DFT results

Mn(C$_{6}$H$_{4}$O$_{2}$)$_{2}$(H$_{2}$O)²⁻ ion in water solution, distorted trigonal bipyramidal, sextet, ligand bound by 4 phenolic O; ligand, in any protonation state: catecholate
functional: B3LYP-D4/C-PCM with no outer waters
shortest bond length from Mn to the ligand's phenolic O: 2.076 Å
longest bond length from Mn to the ligand's phenolic O: 2.156 Å
Mn–OH2 bond length: 2.469 Å